Simulation summary

| formula | space group | case | functional | remark | result |
|---|---|---|---|---|---|
| α-quartz silica | P3221, no. 154 | Mg_Si center | HSE06 | the host may rearrange around Mg_Si(+1); a lower state of Mg_Si(+1) may be missing | total magnetic moment in charge state +1 1 Bohr magnetons |
| ordered Hf0.5Zr0.5O2 | Pc, no. 7 | F_O-O_i complex, an ordered alloy | HSE06 | F_O–O_i(-1) has rearranged away from the named sites | total magnetic moment in charge state -1 0 Bohr magnetons |
| monoclinic zirconia | - | F_i-F_i complex | HSE06 | the host may rearrange around F_i–F_i(0) | total magnetic moment in charge state 0 0 Bohr magnetons |
| rutile GeO2 | P42/mnm | Al on Ge's site next to a vacancy of O | HSE06 | - | total magnetic moment in charge state +1 0 Bohr magnetons; total magnetic moment in charge state -1 0 Bohr magnetons |